cubic perovskite KSnI3 [Pm-3m], at 8 GPa by LDA (VWN) => computed band gap E_g 0.00 eV